Calculated properties

rev-vdW-DF2 run on clean Ir(111), band of the scissor of CH2 bonded to C and Ir (mixed with the C-C stretch of CH2 bonded to C and Ir; one mode per cell) at the reacting site after the step Pt(MeCp)Me3 → C9H15Pt* + H* (Pt(MeCp)Me3 dissociates at a C-H bond of the ring's methyl), 1.0 nm² supercell (remark: such values missed their lab check in r2SCAN+rVV10; the product may have lower forms) finished: harmonic frequency = 1425 1/cm
PBEsol run on hydroxylated α-cristobalite SiO2(101) (single silanols, 4.9 OH/nm²), band of the Si-O stretch of OH bonded to Si (mixed with the bend of OH bonded to Si; motion of the slab's own bonds; 8 modes per cell) at the reacting site before the step O-H* + HfCl4 → O-HfCl3* + HCl, 1.6 nm² supercell (remark: such values missed their lab check in r2SCAN+rVV10) finished: intensity-weighted mean harmonic frequency = 910 1/cm
PBEsol run on clean Mo(110), band of the Mo-F stretch of F bonded to Mo and W (4 modes per cell) at the reacting site before the step WF5* → WF4* + F* (earlier: WF6 dissociates at its bond to F), 1.1 nm² supercell (remark: such values missed their lab check in r2SCAN+rVV10) finished: intensity-weighted mean harmonic frequency = 347 1/cm
PBEsol run on a-HfO2 (6.7 OH/nm²), band of the bend of OH bonded to two Hf (mixed with the Hf-O stretch of OH bonded to two Hf; the 5th highest in wavenumber of 5 such; 5 modes per cell) at the reacting site after the step O-H* + O-HfCl3* → (O)2HfCl2* + HCl (earlier: HfCl4 binds at O-H and loses Cl as HCl), 1.2 nm² supercell (remark: such values missed their lab check in r2SCAN+rVV10; one small patch, and a learned potential made the glass; the product may have lower forms) finished: intensity-weighted mean harmonic frequency = 592 1/cm